We ran scalar-relativistic LDA on the isolated neutral Re–Hg diatomic system (zero of energy at infinitely separated atoms, lowest electronic state obtained) (remark: not checked against measurements; lacks spin-orbit coupling, which matters here) and found that its interaction energy (1.2 Å apart) is 132.5 eV, its interaction energy (1.3 Å apart) is 86.09 eV, its interaction energy (1.4 Å apart) is 56.64 eV, its interaction energy (1.5 Å apart) is 37.68 eV, its interaction energy (1.6 Å apart) is 24.97 eV and its interaction energy (1.8 Å apart) is 10.64 eV.
We ran DD-r²SCAN on a vacancy of Si in α-quartz SiO2 (P3221) (net spin 1 μB at charge -1 and 0 μB at charge -2, in a metastable form at charge -2) (remark: one charge is never the lowest (negative U)) and found that its mass-weighted displacement ΔQ between the charge states (-1/-2) is 10.62 amu^½ Å and its largest displacement of an atom between the charge states (-1/-2) is 1.15 Å.
When the gas-phase ion-pair formation e⁻ + AlFI → AlI⁺ + F⁻ + e⁻ is calculated with B2GP-PLYP-D3(BJ)//ωB97X-D3(BJ) (remark: not checked against measurements), the thermochemical threshold energy at 0 K is 9.97 eV.
We ran HSE06 ΔSCF on r²SCAN+rVV10 geometries on a surface Al atom (bonded to H and 3 O; 0.6 Å above the adsorbate-free surface's top heavy atom) beside reacted trisilylamine (split into H8NSi3 (on Al and O) and H (on Al)) on bare α-Al2O3(0001) (coverage 0.73 per nm²) (remark: its lab check passed, but had no case like this; other products may be lower) and found that its core-level Al 2p3/2 binding-energy shift (relative to the substrate's own line) is -1.02 eV.